Relaxed structures from a DFT study of these cases:
- an O vacancy with 2 N in place of 2 O beside it near the interface of amorphous HfO2 on amorphous Al2O3
- an O vacancy near the interface of amorphous HfO2 on amorphous Al2O3

They can include metastable forms and reference structures, such as a clean host or a free molecule. Learned potentials proposed many of the starting structures, and made any amorphous part.

A periodic cell (Al52Hf40N2O155, charge +1, net moment 1 μB), relaxed in r2SCAN:
249
Lattice="11 0 0 0 11 0 0 0 23.3476" pbc="T T T"
Al 3.328 7.142 0.02
O 0.789 4.495 0.141
Hf 0.076 6.537 0.216
Hf 1.222 9.481 0.359
O 2.449 0.145 0.549
Hf 4.743 2.298 0.467
O 9.712 3.045 0.5
O 3.783 5.442 0.536
O 7.156 7.259 0.563
Hf 8.21 1.813 0.804
Hf 4.544 9.973 0.959
O 10.114 8.241 1.143
Hf 8.104 8.921 1.093
O 1.774 7.574 1.156
O 4.447 7.824 1.322
O 8.631 10.964 1.478
O 7.497 4.992 1.564
O 1.026 1.93 1.682
O 6.348 9.81 1.783
Hf 5.374 5.823 1.865
O 4.43 1.178 2.035
O 5.1 3.768 1.974
O 10.224 5.661 2.012
Hf 0.088 3.762 2.145
O 0.957 9.798 2.385
O 7.088 1.758 2.64
O 3.499 9.954 2.653
Hf 2.381 0.728 2.777
O 1.667 4.391 3.033
Hf 2.921 8.034 3.076
Hf 10.698 8.263 3.15
O 8.46 9.012 3.17
Hf 8.441 5.27 3.304
O 3.928 6.313 3.337
Hf 7.407 10.877 3.349
O 9.551 3.487 3.518
O 6.623 6.492 3.483
Hf 5.29 2.647 3.699
O 1.241 7.132 3.709
O 3.483 1.836 4.172
O 9.424 6.95 4.211
O 7.105 4.007 4.332
O 1.245 0.89 4.438
O 8.937 0.564 4.508
O 4.496 4.252 4.626
Hf 2.574 5.212 4.578
O 6.359 9.796 4.743
Hf 7.445 7.953 4.753
O 3.207 8.623 4.958
O 10.786 9.15 4.955
Hf 8.368 2.533 5.059
O 6.421 1.65 5.24
Hf 10.754 0.114 5.456
O 1.9 3.566 5.585
Hf 5.671 5.59 5.673
O 7.694 6.098 5.807
O 5.725 7.642 5.874
Hf 2.602 1.677 6.136
O 1.287 6.092 6.06
Hf 10.479 7.223 6.117
Hf 4.621 9.357 6.055
O 4.174 0.353 6.167
O 10.246 2.095 6.171
O 10.013 5.123 6.154
O 8.574 8.658 6.229
O 3.76 5.971 6.395
O 1.39 0.068 6.82
O 8.068 3.211 6.925
Hf 0.63 4.207 7.01
O 4.339 2.936 7.1
Hf 5.63 1.365 7.294
O 0.873 8.245 7.348
O 9.876 10.675 7.405
Hf 8.349 5.138 7.495
O 7.701 0.887 7.62
O 6.204 5.063 7.567
Hf 2.551 6.991 7.625
Hf 7.875 9.897 7.583
O 5.841 10.21 7.734
O 1.54 2.481 7.855
O 9.503 6.946 7.866
O 3.638 8.767 7.881
Hf 9.446 1.809 8.081
O 10.075 3.83 8.384
O 1.429 5.446 8.449
Hf 0.614 10.01 8.361
O 3.794 0.943 8.716
Hf 4.839 4.092 8.756
O 5.958 2.457 9.128
O 3.984 6.014 9.233
O 10.934 0.88 9.428
O 8.341 9.31 9.373
Hf 4.234 10.112 9.431
O 8.319 5.489 9.602
Hf 2.063 1.789 9.701
O 3.088 3.609 9.704
Hf 9.406 7.432 9.819
O 2.051 10.467 9.756
O 10.964 8.738 9.887
O 8.883 2.262 10.018
O 5.741 8.561 9.978
O 2.21 7.372 10.209
Hf 2.071 5.284 10.344
Hf 9.629 4.143 10.375
O 5.762 0.039 10.53
O 0.754 3.694 10.517
O 10.606 6.085 10.825
Hf 4.387 7.346 10.767
Hf 5.445 1.997 11.11
O 5.296 4.042 11.08
Hf 7.179 9.664 11.078
O 3.601 9.164 11.241
Hf 10.031 1.04 11.38
O 3.52 1.539 11.353
Hf 1.46 9.07 11.35
O 8.336 7.844 11.451
O 8.142 0.347 11.822
O 1.026 1.579 11.797
O 3.419 5.845 12.042
O 5.908 6.681 12.025
O 10.827 10.207 12.027
Al 0.713 3.378 12.314
N 9.824 3.374 12.33
Al 5.227 5.117 12.52
Al 10.7 6.34 12.584
O 0.958 7.61 12.807
Al 2.561 1.281 12.861
O 6.297 1.946 12.929
O 1.003 5.142 12.852
Al 7.418 7.222 12.87
O 6.85 9.044 12.97
O 2.019 10.373 13.123
O 9.062 6.089 13.28
O 2.175 3.041 13.368
Al 2.37 6.546 13.432
Al 7.966 1.278 13.461
N 6.797 4.511 13.496
O 9.803 0.835 13.617
Al 8.65 4.26 13.663
O 4.01 0.653 13.841
Al 0.253 10.66 13.789
O 3.417 7.996 13.912
Al 3.435 9.864 14.195
O 4.684 5.625 14.294
Al 5.493 1.307 14.542
O 8.512 2.693 14.53
O 7.004 0.292 14.614
O 6.79 7.211 14.678
Al 6.815 9.532 14.662
O 0.927 1.16 14.783
Al 1.69 4.023 14.786
Al 10.232 2.098 14.9
Al 4.839 7.374 14.877
Al 5.819 4.547 15.111
O 2.155 5.751 15.059
O 10.894 3.846 15.163
O 5.088 9.334 15.156
O 10.77 9.638 15.157
O 5.352 2.878 15.37
O 8.221 9.069 15.635
O 8.466 5.23 15.822
O 2.851 10.473 15.77
Al 8.24 7.197 15.885
Al 2.215 1.151 16.024
O 2.454 3.026 16.013
O 10.066 7.048 16.08
O 9.752 1.138 16.327
Al 9.32 10.339 16.323
Al 10.287 5.176 16.366
Al 0.113 8.437 16.437
O 5.15 0.738 16.578
O 4.343 7.201 16.591
Al 2.391 6.211 16.802
O 5.99 4.871 16.894
Al 4.309 10.184 16.853
Al 5.554 2.357 17.077
O 1.673 7.871 17.118
Al 7.753 4.577 17.34
O 0.797 5.436 17.274
O 7.289 2.76 17.391
Al 8.596 1.603 17.55
O 7.405 7.17 17.487
O 10.378 9.64 17.602
O 8.023 10.943 17.58
O 2.553 1.397 17.732
Al 5.653 7.586 17.737
Al 2.632 3.247 17.782
O 9.663 4.288 17.88
O 3.264 5.068 17.885
O 5.61 9.357 17.882
O 3.077 9.988 18.22
O 4.495 3.043 18.369
Al 4.986 4.922 18.421
Al 2.16 8.601 18.663
Al 6.98 10.136 18.708
O 1.225 3.453 18.897
Al 0.244 4.969 18.962
O 9.205 1.995 19.13
O 7.71 5.072 19.065
O 5.371 6.563 19.127
Al 10.731 10.319 19.215
Al 2.728 0.425 19.268
Al 8.047 6.915 19.259
O 9.773 6.834 19.456
O 7.699 8.789 19.541
O 0.902 0.568 19.565
Al 8.898 3.785 19.584
O 0.724 8.933 19.644
O 1.177 6.199 19.904
O 3.105 7.876 19.931
O 6.726 0.389 20.028
Al 1.039 2.255 20.191
O 5.393 4.403 20.215
O 2.802 1.957 20.251
Al 4.026 3.175 20.391
Al 0.047 7.493 20.417
O 9.478 10.726 20.37
Al 8.302 1.233 20.512
O 10.354 4.177 20.518
O 3.825 10.61 20.553
O 7.894 3.001 20.847
Al 2.732 6.271 20.763
Al 5.749 6.055 20.956
O 7.309 6.914 21.003
O 3.036 4.497 21.123
Al 4.02 8.849 21.143
Al 5.332 0.28 21.259
Al 7.287 8.648 21.255
O 5.133 2.212 21.396
O 5.71 9.349 21.543
Al 6.441 3.45 21.633
O 4.367 6.943 21.707
O 0.536 2.379 21.908
O 0.074 8.033 22.127
Al 9.58 10.591 22.122
O 8.502 0.972 22.295
Al 10.425 3.842 22.341
O 6.404 5.057 22.385
O 1.974 6.327 22.402
O 8.432 9.279 22.442
O 9.471 5.498 22.702
O 3.142 8.947 22.77
Al 2.546 4.548 22.9
O 0.105 10.918 22.891
O 5.203 0.395 23.041
O 2.877 2.786 23.232
Al 1.401 1.542 23.294
O 6.671 2.709 23.3
Al 7.792 5.718 23.286

A periodic cell (Al52Hf40N2O155, charge -2), relaxed in r2SCAN:
249
Lattice="11 0 0 0 11 0 0 0 23.3476" pbc="T T T"
Al 3.305 7.173 0
O 0.759 4.539 0.137
Hf 0.054 6.575 0.2
Hf 4.693 2.334 0.439
Hf 1.169 9.499 0.371
O 9.677 3.099 0.511
O 3.749 5.461 0.505
O 2.398 0.172 0.561
O 7.157 7.299 0.619
Hf 8.174 1.858 0.823
Hf 4.512 10.012 0.947
O 1.753 7.58 1.142
O 10.105 8.279 1.13
Hf 8.098 8.98 1.099
O 4.424 7.84 1.307
O 8.611 0.003 1.488
O 7.491 4.985 1.583
O 0.982 1.956 1.686
O 6.321 9.862 1.752
Hf 5.321 5.835 1.866
O 4.399 1.192 2.006
O 5.059 3.782 1.957
O 10.238 5.737 2.031
Hf 0.075 3.808 2.143
O 0.933 9.746 2.404
O 7.049 1.767 2.609
O 3.473 9.959 2.642
Hf 2.34 0.726 2.772
O 1.651 4.385 3.042
Hf 2.879 8.023 3.045
Hf 10.662 8.155 3.154
O 8.406 8.99 3.166
O 3.877 6.294 3.3
Hf 8.377 5.242 3.354
Hf 7.335 10.882 3.386
O 9.534 3.487 3.51
O 6.575 6.45 3.483
Hf 5.255 2.639 3.663
O 1.227 7.07 3.702
O 3.436 1.845 4.132
O 9.37 6.906 4.226
O 7.063 3.94 4.325
O 1.219 0.812 4.432
O 8.941 0.504 4.459
O 4.471 4.241 4.601
Hf 2.536 5.204 4.626
Hf 7.398 7.91 4.746
O 6.287 9.703 4.686
O 3.147 8.554 4.921
Hf 8.369 2.462 5.019
O 10.745 9.052 4.958
O 6.424 1.5 5.086
Hf 10.742 0.013 5.474
O 1.847 3.528 5.57
Hf 5.646 5.52 5.709
O 7.669 6.02 5.799
O 5.688 7.557 5.859
O 4.125 0.23 6.023
Hf 4.558 9.248 6.042
Hf 2.587 1.622 6.109
O 10.225 2.007 6.138
O 1.24 6.032 6.1
O 9.977 5.065 6.175
Hf 10.428 7.157 6.182
O 8.505 8.578 6.247
O 3.727 5.888 6.426
O 1.361 10.979 6.816
O 8.023 3.119 6.862
O 4.288 2.779 6.974
Hf 0.579 4.109 7.048
Hf 5.605 1.191 7.154
O 0.84 8.161 7.376
O 9.852 10.534 7.404
O 7.686 0.733 7.452
Hf 8.356 5.047 7.533
O 6.192 4.952 7.574
Hf 2.489 6.888 7.742
Hf 7.875 9.75 7.671
O 5.831 10.075 7.653
O 1.557 2.411 7.803
O 9.495 6.909 7.934
O 3.622 8.668 7.851
Hf 9.371 1.724 8.027
O 9.966 3.71 8.398
Hf 0.616 9.9 8.391
O 1.383 5.287 8.472
O 3.805 0.747 8.57
Hf 4.781 3.963 8.693
O 5.956 2.266 8.87
O 3.997 5.879 9.159
O 10.957 0.817 9.277
Hf 4.269 9.928 9.43
O 8.358 9.127 9.46
Hf 2.19 1.65 9.592
O 8.374 5.417 9.575
O 3.037 3.536 9.742
O 2.092 10.323 9.737
O 8.706 2.03 9.937
O 5.732 8.439 9.933
Hf 9.392 7.241 9.991
O 2.13 7.278 9.953
O 10.92 8.729 10.001
Hf 1.92 5.199 10.437
O 5.919 10.887 10.386
O 0.609 3.616 10.566
Hf 9.44 3.816 10.563
O 5.578 3.916 10.678
Hf 4.444 7.069 10.722
Hf 5.729 1.845 10.858
O 10.679 5.991 10.969
O 3.807 1.433 11.148
Hf 10.133 0.698 11.18
O 3.605 8.935 11.196
Hf 7.181 9.451 11.157
Hf 1.513 8.908 11.385
O 1.324 1.347 11.489
O 6.039 6.389 11.684
O 8.303 7.654 11.657
Al 6.826 4.648 11.78
O 8.285 0.06 11.865
O 3.209 5.937 11.974
Al 0.765 2.964 12.236
O 10.957 10.15 12.219
N 9.97 2.39 12.273
Al 2.813 1.171 12.631
O 6.596 2.11 12.658
Al 10.933 6.157 12.748
O 1.197 7.434 12.807
O 0.902 4.689 12.926
Al 7.109 6.978 13.032
O 6.573 8.927 13
O 2.172 10.467 13.168
Al 8.287 1.359 13.335
O 2.245 2.766 13.32
O 4.314 0.66 13.597
N 6.881 5.029 13.617
Al 2.835 6.633 13.601
O 9.492 5.975 13.657
Al 0.373 10.678 13.916
O 3.538 8.25 14.029
Al 5.706 1.574 14.13
Al 8.534 4.561 14.17
Al 3.606 10.06 14.234
O 9.628 0.451 14.271
O 7.016 0.445 14.446
O 8.623 2.803 14.484
O 4.449 5.981 14.461
Al 1.605 4.069 14.583
Al 6.849 9.686 14.618
O 0.86 1.224 14.855
Al 5.621 4.762 14.917
O 6.747 7.399 14.88
Al 10.244 2.146 15.026
O 2.012 5.833 15.02
Al 4.88 7.635 15.083
O 5.392 2.955 15.224
O 0.026 9.555 15.194
O 10.893 3.875 15.285
O 5.185 9.547 15.333
O 8.298 9.245 15.566
O 3.06 10.847 15.732
O 2.465 3.211 15.935
O 8.473 5.25 15.909
Al 2.206 1.376 15.994
Al 8.225 7.448 15.981
Al 9.466 10.587 16.062
O 9.971 7.136 16.309
Al 10.286 5.244 16.425
Al 0.069 8.492 16.549
O 9.892 1.376 16.575
O 4.296 7.409 16.739
O 5.89 4.914 16.842
Al 2.314 6.296 16.761
Al 4.383 10.408 16.936
Al 5.56 2.558 17.023
O 5.251 0.894 17.124
O 1.647 7.941 17.157
O 0.783 5.526 17.314
O 7.299 2.908 17.398
Al 7.648 4.696 17.365
O 8.006 0.072 17.536
O 7.348 7.286 17.545
O 10.34 9.816 17.544
Al 8.568 1.708 17.61
O 2.469 1.589 17.715
Al 2.571 3.423 17.731
O 3.212 5.22 17.868
Al 5.608 7.741 17.854
O 9.685 4.434 17.994
O 5.557 9.473 18.033
O 3.007 10.127 18.168
O 4.433 3.223 18.369
Al 4.918 5.048 18.39
Al 2.156 8.716 18.651
Al 6.964 10.316 18.682
O 1.234 3.581 18.946
Al 0.219 5.059 18.99
O 7.667 5.194 19.084
Al 2.698 0.555 19.212
O 9.149 2.123 19.196
O 5.317 6.638 19.174
Al 10.69 10.453 19.155
Al 8.019 7.047 19.287
O 9.723 6.987 19.542
O 7.668 8.935 19.542
O 0.878 0.677 19.55
Al 8.875 3.912 19.614
O 0.689 9.056 19.605
O 1.138 6.311 19.917
O 3.067 7.981 19.94
O 6.727 0.493 20.089
Al 1.037 2.344 20.193
O 5.399 4.481 20.242
O 2.793 2.029 20.265
Al 4.022 3.255 20.325
Al 0.043 7.631 20.42
O 9.477 10.836 20.374
O 3.792 10.687 20.527
Al 8.282 1.347 20.558
O 10.336 4.284 20.564
Al 2.706 6.348 20.744
O 7.901 3.133 20.929
Al 5.726 6.131 20.972
O 7.255 7.035 21.006
O 3.017 4.567 21.09
Al 3.98 8.945 21.145
Al 5.291 0.368 21.238
Al 7.251 8.77 21.239
O 5.099 2.296 21.392
Al 6.403 3.542 21.649
O 5.664 9.426 21.571
O 4.326 7.006 21.708
O 0.496 2.428 21.907
O 0.104 8.138 22.144
Al 9.565 10.659 22.114
O 8.486 1.034 22.321
Al 10.382 3.886 22.349
O 6.38 5.147 22.421
O 1.941 6.364 22.386
O 8.418 9.344 22.437
O 9.436 5.562 22.729
O 3.104 8.994 22.777
Al 2.51 4.583 22.862
O 0.078 10.981 22.916
O 5.134 0.45 23.018
O 2.823 2.821 23.218
Al 1.341 1.563 23.294
O 6.628 2.753 23.303
Al 7.773 5.763 23.34

A periodic cell (Al52Hf40N2O155), relaxed in r2SCAN:
249
Lattice="11 0 0 0 11 0 0 0 23.3476" pbc="T T T"
Al 3.292 7.134 0.01
O 0.752 4.522 0.146
O 7.201 7.607 0.111
Hf 0.052 6.558 0.202
Hf 1.202 9.466 0.381
Hf 4.71 2.33 0.453
O 9.666 3.127 0.531
O 3.709 5.428 0.549
O 2.436 0.143 0.599
Hf 8.206 1.845 0.817
Hf 4.568 9.951 0.93
O 1.775 7.542 1.144
Hf 8.188 9.047 1.107
O 10.144 8.272 1.178
O 4.454 7.799 1.302
O 8.669 0.006 1.512
O 7.42 5.382 1.479
O 0.992 1.923 1.703
O 6.364 9.858 1.787
Hf 5.242 5.793 1.92
O 5.11 3.777 1.962
O 10.224 5.724 2.041
O 4.407 1.247 2.057
Hf 0.094 3.782 2.131
O 1.024 9.667 2.454
O 7.082 1.768 2.627
O 3.56 9.962 2.647
Hf 2.383 0.716 2.79
O 1.667 4.372 3.033
Hf 2.859 8.07 3.046
Hf 8.388 5.285 3.234
Hf 10.676 8.132 3.21
O 8.414 8.977 3.202
O 3.851 6.337 3.351
Hf 7.346 10.889 3.406
O 9.53 3.512 3.479
O 6.55 6.455 3.582
Hf 5.25 2.642 3.68
O 1.24 7.041 3.71
O 3.43 1.863 4.169
O 7.105 3.985 4.283
O 9.345 6.876 4.27
O 8.953 0.537 4.476
O 1.234 0.794 4.461
O 4.476 4.278 4.573
Hf 2.489 5.247 4.608
Hf 7.4 7.924 4.782
O 6.344 9.742 4.768
O 3.103 8.603 4.937
Hf 8.385 2.508 5.001
O 10.713 9.047 5.001
O 6.436 1.545 5.109
Hf 10.732 0.023 5.484
O 1.844 3.548 5.584
Hf 5.609 5.582 5.678
O 7.641 6.054 5.924
O 5.67 7.607 5.883
O 4.12 0.262 6.032
Hf 2.572 1.634 6.134
O 1.154 6.06 6.087
Hf 4.523 9.28 6.054
O 10.215 2.043 6.18
O 9.899 5.068 6.247
Hf 10.289 7.137 6.281
O 3.682 5.938 6.39
O 8.517 8.512 6.357
O 4.295 2.82 6.926
O 7.987 3.118 6.88
O 1.332 10.985 6.86
Hf 0.557 4.12 7.02
Hf 5.615 1.229 7.144
O 0.688 8.148 7.445
O 9.811 10.567 7.426
O 7.663 0.746 7.527
O 6.146 5.011 7.596
Hf 8.24 5.013 7.552
Hf 2.423 6.931 7.69
Hf 7.819 9.764 7.701
O 5.782 10.139 7.67
O 1.513 2.436 7.836
O 3.558 8.718 7.855
Hf 9.355 1.711 8.082
O 9.348 6.736 8.15
O 9.964 3.749 8.42
O 1.378 5.306 8.445
Hf 0.564 9.953 8.418
O 3.717 0.842 8.548
Hf 4.753 3.936 8.615
O 5.903 2.271 8.9
O 3.933 5.871 9.127
O 10.888 0.807 9.392
Hf 4.21 10.064 9.396
O 8.351 9.178 9.49
Hf 2.093 1.697 9.65
O 3.135 3.518 9.753
O 5.708 8.559 9.843
O 2.042 10.398 9.753
O 2.165 7.336 9.92
O 8.757 2.132 9.983
O 10.925 8.693 10.029
O 8.131 5.232 10.125
Hf 9.449 7.36 10.082
Hf 2.081 5.22 10.359
O 5.842 10.974 10.414
O 0.829 3.57 10.466
Hf 9.736 3.91 10.469
O 5.639 3.972 10.643
Hf 4.344 7.245 10.583
O 10.692 5.934 10.943
Hf 5.613 1.908 10.957
Hf 7.115 9.549 11.129
O 3.705 1.43 11.203
O 3.592 9.059 11.185
Al 6.764 5.086 11.326
Hf 10.066 0.874 11.381
Hf 1.502 8.984 11.421
O 1.24 1.366 11.62
O 5.962 6.645 11.602
O 8.331 7.721 11.704
O 8.171 0.176 11.82
O 3.302 5.999 11.884
N 10.027 2.83 12.162
Al 0.879 3.067 12.241
O 10.926 10.114 12.163
Al 2.773 1.129 12.714
Al 0.055 6.137 12.716
O 6.44 2.03 12.763
O 1.252 7.447 12.784
O 1.14 4.761 12.872
Al 7.104 7.112 12.957
O 6.582 8.98 12.992
N 7.153 5.072 13.15
O 2.112 10.399 13.188
Al 8.058 1.358 13.378
O 2.274 2.746 13.394
Al 2.871 6.584 13.536
O 4.252 0.576 13.666
O 9.782 0.738 13.697
O 9.686 5.911 13.681
Al 0.305 10.669 13.893
O 3.551 8.182 14.041
Al 8.658 4.555 14.092
Al 5.73 4.679 14.24
O 4.577 5.944 14.251
Al 3.55 9.972 14.254
O 8.576 2.812 14.419
O 7.059 0.387 14.532
Al 5.573 1.415 14.489
Al 1.681 4.036 14.636
Al 6.836 9.639 14.641
O 6.774 7.314 14.799
O 0.837 1.165 14.921
Al 10.222 2.108 14.909
O 5.457 3.139 15.015
O 2.155 5.785 15.031
Al 4.909 7.549 15.069
O 10.903 3.833 15.223
O 10.816 9.615 15.218
O 5.184 9.492 15.34
O 8.233 9.17 15.624
O 8.415 5.247 15.841
O 2.971 10.709 15.759
Al 2.2 1.296 16.035
O 2.488 3.142 15.985
Al 8.211 7.342 15.983
O 9.646 1.186 16.334
O 9.982 7.099 16.277
Al 9.334 10.396 16.347
O 5.159 1.106 16.416
Al 10.301 5.223 16.383
Al 0.093 8.452 16.513
O 4.361 7.315 16.73
Al 2.372 6.257 16.786
Al 5.535 2.836 16.864
Al 4.418 10.467 16.865
O 5.875 4.755 17.003
O 1.682 7.927 17.128
O 7.305 2.827 17.289
Al 7.643 4.628 17.339
O 0.81 5.491 17.269
Al 8.505 1.616 17.57
O 7.35 7.295 17.558
O 10.373 9.695 17.635
O 2.506 1.501 17.748
O 8.029 10.933 17.692
Al 2.613 3.348 17.774
O 9.703 4.4 17.926
Al 5.622 7.772 17.881
O 3.217 5.189 17.95
O 5.612 9.559 17.995
O 3.101 10.102 18.194
O 4.412 3.127 18.386
Al 4.93 5.029 18.466
Al 2.21 8.693 18.64
O 1.24 3.517 18.934
Al 7.023 10.171 18.889
Al 0.248 5.008 18.95
O 9.123 2.093 19.126
O 7.71 5.15 19.052
O 5.373 6.652 19.213
Al 10.744 10.388 19.217
Al 2.716 0.5 19.269
Al 8 6.982 19.341
O 9.713 7.017 19.545
O 0.893 0.643 19.579
Al 8.89 3.877 19.576
O 0.77 9.021 19.649
O 7.528 8.767 19.782
O 1.133 6.269 19.897
O 3.109 7.928 19.926
O 6.733 0.459 20.142
Al 1.048 2.319 20.22
O 5.398 4.44 20.216
O 2.797 1.98 20.31
Al 4.032 3.201 20.335
O 9.477 10.821 20.339
Al 0.055 7.597 20.427
Al 8.293 1.34 20.54
O 10.345 4.239 20.532
O 3.832 10.635 20.568
Al 2.697 6.303 20.732
O 7.901 3.119 20.898
Al 5.687 6.065 20.984
O 3.029 4.527 21.096
O 7.328 6.798 21.108
Al 4 8.884 21.174
Al 5.32 0.314 21.302
O 5.111 2.265 21.422
Al 7.239 8.533 21.596
Al 6.416 3.499 21.667
O 4.32 6.97 21.727
O 5.66 9.367 21.72
O 0.498 2.42 21.928
Al 9.636 10.703 22.08
O 0.118 8.114 22.158
O 8.576 1.085 22.305
Al 10.371 3.882 22.341
O 1.936 6.327 22.376
O 6.256 5.08 22.457
O 8.521 9.432 22.457
O 9.438 5.566 22.702
O 3.091 8.955 22.788
Al 2.501 4.55 22.864
O 0.147 10.974 22.904
O 5.179 0.447 23.075
Al 7.704 5.936 23.078
O 2.831 2.794 23.235
Al 1.365 1.53 23.305
O 6.663 2.736 23.326
